First-principles data

When Cu2Al2TeSe3 [C2] is calculated with DFT-r2SCAN, the net moment is 0.00 μB per atom.
We ran r2SCAN+U on tetragonal spinel Cu2GeO4 and found that its volume is 10.6 Å³ per atom.
We ran DFT-HSE06 on In2S3 [R-3c] and found that its energy of formation is -0.65 eV per atom. Experimentally, In2S3 (I41/amd) has a formation enthalpy of -85 kcal/mol (298 K).
We ran HSE06 with independent particles, at long wavelengths on monoclinic ZrO2 [P2_1/c] and found that its long-wave birefringence by independent particles on HSE06's bands is 0.075 and its long-wave refractive index by independent particles on HSE06's bands is 2.07. In experiments on ZrO2 (P21/c), the size of the birefringence is 0.07 (baddeleyite, greatest minus least index) and the refractive index is 2.2 (baddeleyite, at 589 nm).
We ran r2SCAN+U on MnCr2O8 [Pnnm] (temperature: 300) (remark: without scattering by spins) and found that its lattice thermal conductivity in its best direction at 300 K by the Boltzmann equation in r2SCAN+U is 8.70 W/(m K), its mean lattice thermal conductivity with one isotope of each element at 300 K by the Boltzmann equation in r2SCAN+U is 6.00 W/(m K), its lattice thermal conductivity along a at 300 K by the Boltzmann equation in r2SCAN+U is 5.85 W/(m K), its lattice thermal conductivity along b at 300 K by the Boltzmann equation in r2SCAN+U is 3.40 W/(m K) and its lattice thermal conductivity along c at 300 K by the Boltzmann equation in r2SCAN+U is 8.70 W/(m K).
We ran G₀W₀@r2SCAN, before the exciton on BaBS3 [P2_1/c] and found that its calculated band gap by G0W0, before the exciton is 4.43 eV.
When Y3Pd4 [R-3] is calculated with phonons alone in r2SCAN, at 300 K, the mean free path of electrons at 300 K is 8.1 nm.
When chalcopyrite BeSnP2 (temperature: 300, mass of: Be, mass: 112.4) is calculated with Boltzmann equation in r2SCAN, with Be's mass set to 112.4, the share of the lattice thermal conductivity that is tunnelling between modes at 300 K by the Boltzmann equation in r2SCAN, with one element's mass changed is 0.58 %, the share of the heat-carrying phonons' scattering that is by four-phonon collisions at 300 K by the Boltzmann equation in r2SCAN, with one element's mass changed is 19.7 %, the free path beyond which half of the heat is carried at 300 K by the Boltzmann equation in r2SCAN, with one element's mass changed is 178.5 nm, the lattice thermal conductivity along a at 300 K by the Boltzmann equation in r2SCAN, with one element's mass changed is 50.95 W/(m K), the lattice thermal conductivity along b at 300 K by the Boltzmann equation in r2SCAN, with one element's mass changed is 50.95 W/(m K) and the lattice thermal conductivity along c at 300 K by the Boltzmann equation in r2SCAN, with one element's mass changed is 49.00 W/(m K).
When Mg3ZnS4 [Pmn2_1] (temperature: 300) is calculated with r2SCAN+rVV10, the lattice thermal conductivity along c at 300 K by the Boltzmann equation in r2SCAN is 14.33 W/(m K).
We ran BSE on r2SCAN on thorite (ThSiO4) and found that its linear dichroism of the O K edge is 0.86 Mb and its depth of the O K edge's first peak under the conduction band by the Bethe-Salpeter equation is 1.4 eV.
We ran DFT-r2SCAN on In2AsP [P-4m2] and found that its electron-phonon coupling λ with 0.05 holes per atom in r2SCAN is 0.183, its logarithmic mean energy of the phonons that couple with 0.05 holes per atom in r2SCAN is 13.0 meV, its superconducting temperature by anisotropic theory with 0.05 holes per atom in r2SCAN is 0.0 K and its superconducting temperature with 0.05 holes per atom in r2SCAN is 0.0 K.
When LaZnC [C2/m] is calculated with phonons alone in r2SCAN, at 300 K, the mean free path of electrons at 300 K in r2SCAN, with any correction for spin-orbit coupling is 2.3 nm and the phonon-limited resistivity at 300 K is 75.77 μΩ cm.
We ran r2SCANh on 4H-ZnS [P63mc] and found that its net moment is 0.00 μB per atom.
We ran DFT-r2SCAN on Li6TeO6 [R-3] and found that its lattice thermal conductivity along a at 300 K by the Boltzmann equation in r2SCAN is 4.24 W/(m K), its lattice thermal conductivity along b at 300 K by the Boltzmann equation in r2SCAN is 4.24 W/(m K), its lattice thermal conductivity along c at 300 K by the Boltzmann equation in r2SCAN is 3.54 W/(m K), its free path beyond which half of the heat is carried at 300 K by the Boltzmann equation in r2SCAN is 18.2 nm, its mean lattice thermal conductivity with one isotope of each element at 300 K by the Boltzmann equation in r2SCAN is 4.03 W/(m K) and its share of the heat-carrying phonons' scattering that is by four-phonon collisions at 300 K by the Boltzmann equation in r2SCAN is 21.8 %.
When Ra3Lu4O9 [R-3] is calculated with DFT-r2SCAN, the lattice thermal conductivity in its best direction at 300 K by the Boltzmann equation in r2SCAN is 1.97 W/(m K).
We ran r2SCAN+rVV10 on chalcopyrite MgSiAs2 [I-42d] and found that its density is 3.63 g/cm³, its energy above competing phases is -22 meV/atom and its cohesive energy is 3.60 eV/atom.
We ran r2SCAN+rVV10 on LaZnPO [P4/nmm] and found that its net moment is 0.00 μB per atom.
When SrPbTeO6 [P312] is calculated with DD-RSH-CAM with spin-orbit coupling, the calculated excess of the least direct gap over the band gap by DD-RSH-CAM is 0.10 eV.
When HfZrMo2 [Fm-3m] is calculated with DFT-r2SCAN, the volume is 18.4 Å³ per atom.
When the (10-10) surface of Nb2CP [P63/mmc] is calculated with DFT-r2SCAN, the work function is 4.34 eV.
When La5Th3Sb8 [R-3m] is calculated with DFT-r2SCAN, the resistivity at 300 K is 23.0 μΩ cm.
When Pr3O4Br [Cmcm] is calculated with Boltzmann equation in r2SCAN, the share of the lattice thermal conductivity that is tunnelling between modes at 300 K by the Boltzmann equation in r2SCAN is 5.20 %, the ratio of the best direction's lattice thermal conductivity to the worst's at 300 K by the Boltzmann equation in r2SCAN is 2.03, the lattice thermal conductivity in its worst direction at 300 K by the Boltzmann equation in r2SCAN is 2.76 W/(m K), the mean width of the phonons, as a share of their frequency, at 300 K by the Boltzmann equation in r2SCAN is 1.84 %, the mean lattice thermal conductivity at 300 K by the Boltzmann equation in r2SCAN is 4.31 W/(m K) and the mean lattice thermal conductivity in r2SCAN at 300 K in grains of 50 nm is 3.1 W/(m K).
When Mg3MoN4 [Pmn2_1] is calculated with DFT-r2SCAN, the lattice thermal conductivity in its best direction at 300 K by the Boltzmann equation in r2SCAN is 43.17 W/(m K).
We ran TASK on Mg2GaSbN4 [Pmn2_1] and found that its calculated excess of the least direct gap over the band gap in TASK is 0.00 eV.
We ran r2SCAN+U on YMg30NiO32 [P4/mmm] and found that its shear modulus is 117 GPa and its Young's modulus is 284 GPa.
We ran DFT-r2SCAN on TiVGeC [P-3m1] and found that its mean ε2 of the transitions between bands from 800 to 2500 nm is 35.4, its mean absorption of a small sphere in water from 700 to 1350 nm is 5.6 μm² per μm³ and its mean absorption of a small sphere in water from 400 to 700 nm is 12.9 μm² per μm³.
When La2Co2Cl [P-6m2] is calculated with r2SCAN, from the optical spectrum, the plasma energy of the free electrons is 2.16 eV.
We ran r2SCAN+rVV10 on the (001) surface of Ni6SbTe2 [I4mm] (no spin) and found that its surface energy is 0.60 J/m².
We ran r2SCAN+U on Tl2Ni3F8 [C2/m] and found that its energy of formation is -2.17 eV per atom.
We ran strained cells' levels (r2SCAN, without spin-orbit coupling) on ZnBe2Te3 [Cc] and found that its holes' deformation potential is 2.2 eV.
We ran HSE06+D3 on In2GeS [I-42d] and found that its highest vibration at Γ, without the longitudinal shift, in HSE06 is 263 cm⁻¹, its scattering efficiency of the strongest Raman line above 50 cm⁻¹ in HSE06 is 10216.1 10⁻⁹ per cm and steradian, its share of the strongest Raman line in the spectrum's area, in HSE06 is 56 %, its scattering efficiency of all the Raman lines above 50 cm⁻¹, longitudinal ones aside, in HSE06 is 18270.4 10⁻⁹ per cm and steradian and its frequency of the strongest Raman line in HSE06 is 146 cm⁻¹.
When the (110) face of RuIr3 [I4/mmm] is calculated with DFT-r2SCAN, the surface energy is 3.18 J/m².